DFT results

PBEsol, with HSE06's band energies run on WTeSe in R3m, carriers: electrons finished: magnitude of the Seebeck coefficient at an electron concentration of 10¹⁸ cm⁻³ in that model = 440 μV K⁻¹, electron density-of-states effective mass (HSE06) = 0.96 m0
r²SCAN run on LiZn2Ge in F-43m finished: ρ = 5.78 g cm⁻³, cohesive energy Ec = 2.13 eV per atom, electronic DOS g(EF) = 0.276 per eV per atom
HSE06, on the structure from r2SCAN, of the electrons alone, at long wavelengths run on monoclinic Gd2MoO6 finished: birefringence = 0.072, refractive index n = 2.052
r²SCAN run on Sc3HfTiN5 in R3m finished: bulk modulus B = 238 GPa
r²SCAN run on K7PuB48 in Pm-3m, wavelength: 555, thickness: 200 finished: red–green coordinate a* = 0.00, color coordinate b* = -23, C* = 23, solar absorptance of a flat surface = 54 %, luminous transmittance in daylight (200 nm film) = 20 %, spectral width of the hyperbolic region = 0.00 eV
r²SCAN run on SrAc2H4S2 in I4/mmm finished: V/N = 19.2 Å³/atom
r²SCAN run on Hf3TaN4 in Pm-3m finished: formation energy from the elements = -1.65 eV per atom
r²SCAN run on Zr3BeB3N in R3m finished: ρ = 6.11 g cm⁻³, E_hull (compound itself excluded from the hull) = 30 meV per atom, cohesive energy Ec = 6.65 eV per atom, electronic DOS g(EF) = 0.12 per eV per atom